bare TiN(100), surface Ti atom (bonded to 5 N, and to O of the adsorbate; 0.1 Å below the adsorbate-free surface's top heavy atom; one of 4 alike) beside the adsorbed product of the step W(CO)6 → W(CO)5* + CO*, coverage 0.86 per nm²
functional: PBEsol ΔSCF on r2SCAN+rVV10 geometries
remark: its lab check passed, but had no case like this; the program warned about the relaxation's electronic state; the product may have lower forms
XPS chemical shift of Ti 2p3/2 from the substrate component: 0.19 eV